Calculated properties

[DFT (PBEsol)] ZnInGaO4 (IGZO) [R3m, No. 160], Sb on the Ga site (Sb_Ga), ordered structure, +2 charge state (remark: its small supercell probably lowers the symmetry): nearest-neighbor Sb–O distance (3 O atoms) = 1.94 angstrom, harmonic antimony–oxygen stretch constant for the 3 closest oxygen atoms = 17.4 eV/Å², distance from Sb to each of its 4th through 5th closest O neighbors = 1.97 angstrom, k_stretch(Sb–O) for the 4th–5th nearest O = 14.0 eV/Å²
[r2SCAN meta-GGA] MgO [Fm-3m], Sb on Mg's site, charge +1: nearest-neighbor Sb–O distance (6 O atoms) = 2.22 angstrom, harmonic antimony–oxygen stretch constant for the 6 closest oxygen atoms = 3.6 eV/Å²